Computed values

| Crystal | Space group | Method | Plasma frequency [eV] | Rms Fermi velocity [×10⁵ m/s] | Resistivity times mean free path [×10⁻¹⁶ Ω m²] | Lowest plasma frequency [eV] | Highest plasma frequency [eV] | Resistivity times mean free path along best axis [×10⁻¹⁶ Ω m²] |
|---|---|---|---|---|---|---|---|---|
| MgZr$_{2}$Rh$_{2}$ | #71 | r²SCAN | 4.20 | 4.29 | 12.9 | 3.66 | 4.57 | 11.2 |
| ScZr$_{3}$ | #25 | r²SCAN | 2.93 | 3.46 | 21.7 | 2.09 | 3.41 | 16.1 |